First-principles data

[DFT (PBEsol)] ZrTi2O6 (C2, monoclinic), -1.5% biaxial strain in the (100) plane: maximum first-shell bond length around zirconium = 1.958 Å